First-principles data

Task: estimate the PBE0-D3(BJ) on r²SCAN+rVV10 geometries result for the reaction Si-H + H2 → Si-H + H2 of one molecule with one Si-H bond in amorphous Si40C44H60 (SiC:H, [H] = 42 at.%) (at one 1.5 Å bond picked as typical, with the attacked Si bonded to 1 H and 3 C, and the leaving H to 1 Si) (remark: the glass is a bond-switching model).
Answer: theoretical Eg (Γ point, unreacted cell without the molecule) 4.32 eV, theoretical Eg (supercell, Γ, pre-reaction complex) 4.31 eV, theoretical supercell bandgap at the Γ point in the transition state 4.33 eV and theoretical HOMO–LUMO gap of the product cell at Γ 4.32 eV

Q: What does PBE0-D3(BJ) on r²SCAN+rVV10 geometries give for the reaction Si-O + HCl → Si-Cl + H-O of one molecule with one Si-O bond in amorphous phase of Si2N2O (at one 1.63 Å bond picked for a low transition state, with the attacked Si bonded to 3 O and 1 N, and the leaving O to 2 Si at an angle of 122° to the bond) (remark: a learned potential made the glass)?
A: The theoretical Eg (Γ point, unreacted cell without the molecule) is 5.91 eV and the theoretical Eg (supercell, Γ, pre-reaction complex) is 5.94 eV.

Task: estimate the PBE0-D3(BJ) on r²SCAN+rVV10 geometries result for the reaction Si-N + H2 → Si-H + H-N of one molecule with one Si-N bond in amorphous Si3N4 (at one 1.74 Å bond picked as typical, with the attacked Si bonded to 4 N, and the leaving N to 3 Si at angles of 93° and 145° to the bond) (remark: a learned potential made the glass).
Answer: theoretical Eg (Γ point, unreacted cell without the molecule) 5.20 eV and theoretical Eg (supercell, Γ, pre-reaction complex) 5.18 eV

Task: estimate the PBE0-D3(BJ) on r²SCAN+rVV10 geometries result for the reaction Si-O + HF → Si-F + H-O of one molecule with one Si-O bond in amorphous phase of MgSiO3 (at one 1.62 Å bond picked as typical, with the attacked Si bonded to 4 O, and the leaving O to 1 Si and 2 Mg at angles of 98° and 130° to the bond) (remark: a learned potential made the glass; the highest of 2 saddles).
Answer: theoretical supercell bandgap at the Γ point in the transition state 6.58 eV

Q: What does PBE0-D3(BJ) on r²SCAN+rVV10 geometries give for the reaction Si-O + NH3 → Si-NH2 + H-O of one molecule with one Si-O bond in Si27C18O45H54 model of porous organosilicate glass (SiCOH) with two methyls for every three silicon atoms (at one 1.63 Å bond picked as typical, with the attacked Si bonded to 4 O, and the leaving O to 2 Si at an angle of 137° to the bond) (remark: the glass is a bond-switching model)?
A: The theoretical Eg (Γ point, unreacted cell without the molecule) is 7.77 eV, the theoretical Eg (supercell, Γ, pre-reaction complex) is 6.72 eV, the theoretical supercell bandgap at the Γ point in the transition state is 6.56 eV and the theoretical HOMO–LUMO gap of the product cell at Γ is 7.39 eV.

Q: What does PBE0-D3(BJ) on r²SCAN+rVV10 geometries give for the reaction Si-N + HF → Si-F + H-N of one molecule with one Si-N bond in a-SiCN:H (21 at.% H, Si46N32C26H28) (at one 1.79 Å bond picked as typical, with the attacked Si bonded to 3 N and 1 C, and the leaving N to 3 Si at angles of 116° and 120° to the bond) (remark: the glass is a bond-switching model; this glass's gap and easiest reactions may be those of defects)?
A: The theoretical Eg (Γ point, unreacted cell without the molecule) is 4.64 eV and the theoretical Eg (supercell, Γ, pre-reaction complex) is 4.62 eV.

Task: estimate the PBE0-D3(BJ) on r²SCAN+rVV10 geometries result for the reaction Si-F + H2 → Si-H + HF of one molecule with one Si-F bond in fluorine-doped silicate glass (SiOF) with 7 at% F (Si36F8O68 supercell) (at one 1.58 Å bond picked for a low product, with the attacked Si bonded to 1 F and 3 O, and the leaving F to 1 Si) (remark: the glass is a bond-switching model).
Answer: theoretical Eg (Γ point, unreacted cell without the molecule) 8.46 eV, theoretical Eg (supercell, Γ, pre-reaction complex) 8.50 eV, theoretical supercell bandgap at the Γ point in the transition state 8.30 eV and theoretical HOMO–LUMO gap of the product cell at Γ 8.39 eV

Q: What does PBE0-D3(BJ) on r²SCAN+rVV10 geometries give for the reaction Hf-O + HCl → Hf-Cl + H-O of one molecule with one Hf-O bond in amorphous HfSiO4 (at one 1.99 Å bond picked for a low transition state, with the attacked Hf bonded to 5 O, and the leaving O to 1 Si and 1 Hf at an angle of 109° to the bond) (remark: a learned potential made the glass)?
A: The theoretical Eg (Γ point, unreacted cell without the molecule) is 6.72 eV and the theoretical Eg (supercell, Γ, pre-reaction complex) is 6.75 eV.

Task: estimate the PBE0-D3(BJ) on r²SCAN+rVV10 geometries result for the reaction Si-O + HCl → Si-Cl + H-O of one molecule with one Si-O bond in Si32C16O48H32 model of organosilicate glass (SiCOH) in which one bridge in four is CH2 (at one 1.62 Å bond picked as typical, with the attacked Si bonded to 3 O and 1 C, and the leaving O to 2 Si at an angle of 142° to the bond) (remark: the glass is a bond-switching model; the highest of 2 saddles; the attacked bond doesn't fully break; a higher saddle may lie on the way).
Answer: theoretical supercell bandgap at the Γ point in the transition state 6.61 eV

Q: What does PBE0-D3(BJ) on r²SCAN+rVV10 geometries give for the reaction Si-O + HF → Si-F + H-O of one molecule with one Si-O bond in glassy SiO_x at x = 1.75 (Si40O70 structural model) (at one 1.63 Å bond picked for a low product, with the attacked Si bonded to 4 O, and the leaving O to 2 Si at an angle of 139° to the bond) (remark: the glass is a bond-switching model)?
A: The theoretical Eg (Γ point, unreacted cell without the molecule) is 6.37 eV, the theoretical Eg (supercell, Γ, pre-reaction complex) is 6.41 eV, the theoretical supercell bandgap at the Γ point in the transition state is 6.41 eV and the theoretical HOMO–LUMO gap of the product cell at Γ is 6.44 eV.

Q: What does PBE0-D3(BJ) on r²SCAN+rVV10 geometries give for the reaction Ti-O + H2O → Ti-OH + H-O of one molecule with one Ti-O bond in amorphous phase of TiSi2O6 (at one 1.81 Å bond picked as typical, with the attacked Ti bonded to 4 O, and the leaving O to 1 Si and 1 Ti at an angle of 155° to the bond) (remark: a learned potential made the glass; the attacked bond doesn't fully break)?
A: The theoretical supercell bandgap at the Γ point in the transition state is 5.88 eV and the theoretical HOMO–LUMO gap of the product cell at Γ is 5.78 eV.

Task: estimate the PBE0-D3(BJ) on r²SCAN+rVV10 geometries result for the reaction Si-O + H2O → Si-OH + H-O of one molecule with one Si-O bond in hydrogen-free silicon oxycarbide glass with 9 atomic percent carbon (simulated as Si42C10O64) (at one 1.68 Å bond picked for a low transition state and for a low product, with the attacked Si bonded to 3 O and 1 C, and the leaving O to 2 Si at an angle of 125° to the bond) (remark: the glass is a bond-switching model).
Answer: theoretical Eg (Γ point, unreacted cell without the molecule) 7.16 eV, theoretical Eg (supercell, Γ, pre-reaction complex) 7.12 eV, theoretical supercell bandgap at the Γ point in the transition state 7.31 eV and theoretical HOMO–LUMO gap of the product cell at Γ 7.41 eV